First-principles data

Ge3N4 (trigermanium tetranitride) (P63/m, hexagonal), β-Si3N4-type structure, in shear on (01-10) along [0001], other stresses relaxed
functional: DFT (r2SCAN)
stiffness of the softest long-wavelength acoustic mode at a shear strain of 21%: 25.8 GPa

WC (tungsten monocarbide) (P-6m2, hexagonal), WC-type structure, in compression along [10-10], other stresses relaxed
functional: DFT (r2SCAN)
smallest eigenvalue ρv² of the acoustic tensor under 10% compressive strain: 190.3 GPa
smallest eigenvalue ρv² of the acoustic tensor under 14% compressive strain: 103.8 GPa

MoS2 (moly disulfide) (P63/mmc, hexagonal), 2H polytype, in shear on (0001) along [1-100], other stresses relaxed
functional: r²SCAN+rVV10
stiffness of the softest long-wavelength acoustic mode at a shear strain of 4.4%: 5.0 GPa

PtAl2 (Fm-3m), fluorite-type structure, under a constant hydrostatic tension of 2 GPa, in shear on (001) along [110], other stresses relaxed, stress and strain counted from the hydrostatic state
functional: DFT (r2SCAN)
remark: past the first instability in r2SCAN
stiffness of the softest long-wavelength acoustic mode at a shear strain of 14%: 1.8 GPa
stiffness of the softest long-wavelength acoustic mode at a shear strain of 17.5%: -14.9 GPa
stiffness of the softest long-wavelength acoustic mode at a shear strain of 28%: -15.9 GPa
stiffness of the softest long-wavelength acoustic mode at a shear strain of 42%: -19.2 GPa

MgAl2O4 (magnesium aluminium oxide) (Fd-3m, cubic), spinel structure, in tension along [110], other stresses relaxed
functional: DFT (r2SCAN)
remark: past the first instability in r2SCAN
minimum eigenvalue of the acoustic tensor at 17.5% tensile strain: 22.1 GPa
minimum eigenvalue of the acoustic tensor at 27.5% tensile strain: -81.3 GPa

Pd2Al3 (P-3m1), D513 structure, in tension along [2-1-10], other stresses relaxed
functional: DFT (r2SCAN)
minimum eigenvalue of the acoustic tensor at 10% tensile strain: 28.0 GPa
minimum eigenvalue of the acoustic tensor at 12.5% tensile strain: 23.2 GPa

Al3Sc (scandium trialuminide) (Pm-3m, cubic), L12 structure, in biaxial tension in (100), equal strains in the plane, free along its normal
functional: DFT (r2SCAN)
stiffness of the softest long-wavelength acoustic mode at 6% biaxial strain: 32.6 GPa
stiffness of the softest long-wavelength acoustic mode at 8% biaxial strain: 5.4 GPa

Co (cobalt metal) (P63/mmc, hexagonal), in shear on (0001) along [2-1-10], other stresses relaxed
functional: DFT (PBEsol)
stiffness of the softest long-wavelength acoustic mode at a shear strain of 10.5%: 4.8 GPa

TaAl3 (tantalum trialuminide) (I4/mmm, tetragonal), D022 structure, in tension along [111], other stresses relaxed
functional: DFT (r2SCAN)
remark: past the first instability in r2SCAN
minimum eigenvalue of the acoustic tensor at 15% tensile strain: 15.6 GPa
minimum eigenvalue of the acoustic tensor at 17.5% tensile strain: 4.9 GPa